First-principles data

Pd4Ni2Ge3 (Amm2), Li substituting for Pd (site 3 of 3), 25% Li | SCAN | density of electronic states g(E) within roughly 0.4 eV on either side of the Fermi level: 0.229 states/eV per atom
Pb, (0001)-oriented film, about 12 Å thick | GGA-PBEsol | density of electronic states g(E) within roughly 0.2 eV on either side of the Fermi level: 0.516 states/eV per atom
ordered Ga0.5Al0.5P (P-4m2) | GFN1-xTB (tight binding) | volume: 21.9 Å^3/atom
WSTe (P63mc) | PBE+D3(BJ) | length of lattice vector a: 3.319 Å | c-axis lattice parameter: 12.84 Å | density ρ: 9.316 g/cm3 | average distance from each atom to its closest neighbor: 2.523 Å | mean spacing of neighbouring layers: 6.418 Å